Calculated properties

With r2SCAN ΔSCF on r2SCAN+rVV10 geometries, we obtain for a Cl atom (bonded to C; one of 2 alike) of intact adsorbed CCl4 on uncovered (111) face of copper (θ = 1.14 nm⁻²) (remark: not checked against measurements; at best metastable, as a reacted form is lower) a Cl 2p3/2 BE shift, initial-state part (adsorbate-free surface WF added, reference: Cl bonded to C in gas-phase CCl4) of 1.01 eV.